At the PBEsol level, Pt diffusion along the Σ9 (221)[1-10] symmetric tilt grain boundary in fcc Cu (remark: the same calculation in r2SCAN missed its lab check; may depend on the cell's width) shows a migration barrier of the Pt interstitial or interstitialcy (along [11-4]) of 0.98 eV.